DFT results

Calculations on a Si atom (in C8H21N2Si; bonded to H and 2 N, and to O of the surface) of reacted SiH2(NHtBu)2 (split into C8H21N2Si (on O) and H (on Mo)) on Mo(110) with half a monolayer of O adsorbed at three-fold hollows in a (2×1) pattern (adsorption density 0.55 nm⁻²) with r²SCAN on r²SCAN+rVV10 geometries (remark: other products may be lower) yield a Bader atomic charge q(Si) in the electronic ground state of 2.99 e, a q_Bader(Si) with the core hole (hole charge included) of 2.77 e and an adsorbate Bader electron gain in the core-hole state (overstates charge transfer) of 0.43.
Calculations on a Cl atom (bonded to 3 Pt of the surface) of the adsorbed product of the step TiCl4 → TiCl3* + Cl* on adsorbate-free Pt(111) (adsorption density 0.94 nm⁻²) with r²SCAN ΔSCF on r²SCAN+rVV10 geometries (remark: not checked against measurements; the program warned about the relaxation's electronic state; the product may have lower forms) yield a Cl 2p3/2 binding energy shift relative to Cl bonded to Ti in gas-phase TiCl4 (work function of the adsorbate-free surface added) of -1.83 eV, a Cl 2p3/2 BE shift, initial-state part (adsorbate-free surface WF added, reference: Cl bonded to Ti in gas-phase TiCl4) of 1.38 eV and an electronic relaxation part of the work-function-corrected chlorine 2p3/2 XPS shift vs. Cl attached to Ti in TiCl4 vapour (Φ of the adsorbate-free surface added) of -3.21 eV.
With DD-r²SCAN, we obtain for a pair made of iron incorporated on the gallium sublattice and oxygen incorporated on the nitrogen sublattice (Fe_Ga–O_N) in α-gallium mononitride (most stable configuration of each charge state) (remark: not checked against measurements) a relaxation volume in charge state 0 of 2.7 Å^3, a strain derivative of the formation energy in charge state 0 under tensile biaxial strain in the (001) plane of -71 meV/%, a dE_f/dε for uniaxial stress ∥ [100] (ε > 0 in tension, q = 0, min. over orientations) of -26 meV/% and a strain derivative of the defect formation energy for uniaxial stress along [100] (tensile strain positive), charge state 0, maximum over defect orientations of -23 meV/%.
Calculations on a W atom (in F4W; bonded to 4 F, and to Rh of the surface) of the adsorbed product of the step WF5* → WF4* + F* (earlier: WF6 dissociates at its bond to F) on adsorbate-free Rh(111) (adsorption density 1.01 nm⁻²) with PBEsol ΔSCF on r²SCAN+rVV10 geometries (remark: not checked against measurements; the product may have lower forms; less sure for a transition metal in a compound) yield a work-function-corrected W 4f7/2 binding energy shift vs. W with 6 bonded F neighbours in WF6 vapour (Φ of the adsorbate-free surface added) of -5.97 eV.
Calculations on an O atom (bonded to 1 In, 1 Ga and 2 Zn; 3.80 Å from the defect) at an O vacancy (charge +2; the missing O was bonded to 3 Ga; nearest metals Ga at 1.6 Å, Ga at 2.1 Å, Ga at 2.7 Å, Ga at 2.7 Å and In at 3.2 Å) in amorphous InGaZnO4 quenched at 3 K/ps with HSE06 on r²SCAN geometries (remark: such values missed their lab check; a learned potential made the glass; includes a lasting rearrangement of the glass) yield a C_Q(¹⁷O) of -3.15 MHz.
Calculations on an intermediate of the gas-phase protolysis SiH2INH2 + NH3 → SiH2(NH2)2 + HI (singlet, whose only reacting bonds are the old H-N and the new Si-N) with ωB97X-D3(BJ) yield an entropy minus the summed entropies of the isolated reactants, all at 1 bar and 298 K of -139.0 J/(mol K) and a net Hirshfeld charge on the first reactant moiety of -0.33 e.
Calculations on the mean spectrum of 8 random O atoms in am-In2O3 (defect-free, melt-quenched sample 6, broadened by 1 eV, energy scale aligned to the experimental peak of ZnO) with r²SCAN with a full core hole (remark: not checked against measurements; a learned potential made the glass) yield an O K-edge XAS peak cross-section (1st of 2 peaks) of 1.13 Mb and an oxygen K-edge photoabsorption cross section at peak 2 of 2 of 0.68 Mb.
With r²SCAN on HSE06 geometries, we obtain for a pair made of germanium incorporated on the aluminum sublattice and sulfur incorporated on the nitrogen sublattice (Ge_Al–S_N) in wurtzite aluminium nitride (charge +1, spin 1/2, about Cs symmetry, nucleus: N with 3 Al at 1.89 to 1.91 Å and 1 Ge at 1.91 Å, 1.91 Å from the atom with the most spin) (remark: this charge is never the stable one; in a test radical the isotropic part was over 25% off the all-electron value) an a_iso(¹⁴N) of 44.1 MHz and a nitrogen-14 anisotropic hyperfine parameter (A∥ − a)/2 of 4.67 MHz.
Calculations on a single Mn adatom on one-layer MoTe2 (unreacted on the surface) with GGA-PBEsol (remark: the same calculation in r2SCAN+rVV10 missed its lab check; an atom lies within the surface) yield an E_b = E_slab + E_atom − E_slab+atom of 3.38 eV.
Calculations on the reaction Ti(CH3)Cl3* → TiCl3* + CH3* on Al-terminated γ-TiAl(110) precovered with 3.7 CH3CH(CH2)CH3 per nm² (1.37 nm² cell) with r²SCAN+rVV10//rev-vdW-DF2 (remark: the same calculation in rev-vdW-DF2 missed its lab check on clean surfaces' barriers; the saddle has no imaginary mode on a rigid slab; the layer rearranges into a higher form than its reference, and a lower one may exist; may include a further rebuilding of the surface; any barrier to entering the layer is left out; the slab's lower magnetic state isn't used) yield a transition-state energy referenced to the vapour-phase reactant of 0.15 eV.
With r²SCAN, we obtain for an O atom (bonded to 3 Ga; 2.80 Å from the defect) at an O vacancy holding one H (charge -1; as H on metal; the missing O was bonded to 1 In, 2 Ga and 1 Zn; nearest metals Ga at 1.7 Å, Zn at 2.1 Å, In at 2.3 Å, Ga at 2.6 Å and Ga at 3.4 Å) in amorphous In-Ga-Zn oxide (In:Ga:Zn = 1:4:1) (remark: not checked against measurements; a learned potential made the glass; metals trap two of the electrons, and in HSE06 such forms are almost never as stable as charge +1; includes a lasting rearrangement of the glass; without the cell's charged background, about 0.2 eV higher per unit of positive charge; with the core hole its sign may differ) an initial-state O 1s core-level binding energy shift relative to the O average in the defect-free film of 0.00 eV and an O 1s binding energy shift in the initial-state approximation, relative to the same atom without the defect of 0.03 eV.
Calculations on the gas-phase abstraction Al(CH3CH(CH3)O)(CH3)2 + CF3 → Al(CH3CH(CH3)O)(CH2)(CH3) + CHF3 with PBE0-D3(BJ)//ωB97X-D3(BJ) yield a molar reaction enthalpy Δ_rH at T = 298 K of -22.4 kJ mol⁻¹.
With r²SCAN on HSE06 geometries, we obtain for a pair made of carbon incorporated on the oxygen sublattice and yttrium incorporated on the hafnium sublattice (C_O–Y_Hf) in baddeleyite-type hafnium(IV) oxide (charge 0, spin 1/2, on the O site with 3 Hf at a mean 2.08 Å, about C1 symmetry, nucleus: Y with 6 O at 2.16 to 2.35 Å and 1 C at 2.83 Å, part of the defect, 2.83 Å from the atom with the most spin) (remark: the isotropic part lacks core polarization) an A_iso(⁸⁹Y) of 2.94 MHz and an anisotropic ⁸⁹Y hyperfine parameter b (A∥ = a + 2b) of -0.27 MHz.
With TASK on r²SCAN+rVV10 geometries, we obtain for a shorted FeCAP made of (001)-oriented Pca21 Hf0.5Zr0.5O2 and (111)-oriented, titanium-terminated TiN electrodes (8 cation planes thick, ordered alloy, rock-salt TiN strained to fit the film, abrupt single-domain model, polarization counted from cubic fluorite, with 1/2 O added and 1/2 H added for each outermost cation at its top interface) (remark: not checked against measurements; such voltages were far off in lab checks, mostly with the wrong sign) a (φ_n^top − φ_n^bottom)/e at zero displacement field of 0.26 V.
Calculations on the elementary step CH3CH2I* → CH3CHI* + H* on CO-covered Ru(0001) with 9.8 preadsorbed CO per nm² (in-plane cell area 1.02 nm²) with optB88-vdW//rev-vdW-DF2 (remark: the same calculation in rev-vdW-DF2 missed its lab check on clean surfaces' barriers; an adsorbed state may be short-lived; further bonds break past the saddle) yield an activation energy of the reverse reaction from the separately adsorbed products of 0.47 eV.
Calculations on a Ga atom (bonded to 5 O; to 4 O without the defect; 3.24 Å from the defect) at an O vacancy (charge +2; the missing O was bonded to 1 In and 2 Ga; nearest metals In at 2.4 Å, Ga at 2.5 Å, Ga at 2.6 Å, Ga at 2.8 Å and Ga at 3.2 Å) in non-crystalline In-Ga oxide of metal composition In:Ga = 1:2 with r²SCAN (remark: such values missed their lab check; a learned potential made the glass; includes a lasting rearrangement of the glass) yield a gallium-71 quadrupolar coupling C_Q of 22.6 MHz and a quadrupole asymmetry parameter η of 0.77.